DFT results

Calculations on a two-dimensional crystal of hexagonal gallium(II) telluride (P63/mmc) (1 layer) with r2SCAN+D3(BJ) yield an ionization energy of 5.57 eV. Measurements on GaTe (C2/m) find an ionisation energy of 4.95 eV.
Calculations on a sheet of WMoSe4 (C2/m) (3 layers) with optB88-vdW yield an ionization energy of 5.17 eV.